Computed values

r2SCAN meta-GGA run on rhombohedral Ga4Al3P3Sb4 in R3m, biaxially strained by -0.8% in the (0001) plane finished: lattice strain Δd/d_0 of the (0001) planes = 0.377 %
rVV10 run on tetragonal carbon ditelluride in P41212, 2 GPa finished: enthalpy relative to the P42/mnm phase = -269.4 meV per atom
rVV10 run on triclinic C4H8N2O2Te in P-1 finished: V/N = 10.2 Å3/atom
MS2 run on tetragonal Na2ZnSiSe4 in I-4, 2 GPa finished: CBM effective mass = 0.24 m0
r2SCAN-L run on tetragonal RuCu2O5 in I4mm finished: DOS near E_F (about ±0.2 eV) = 0.233 states/eV per atom
MACE-MPA-0 (machine-learned potential) run on monoclinic K2Sn2O5 in C2/m (remark: without LO-TO splitting) finished: maximum zone-center phonon frequency (no LO-TO splitting) = 721 cm^-1
DFT (PBEsol) run on trigonal CoAg4Cu3 in P3m1 finished: total magnetic moment per atom = 0.21 μB per atom
PET-OMat-S (machine-learned potential) run on NbFe2 in Fd-3m finished: bulk modulus B = 140 GPa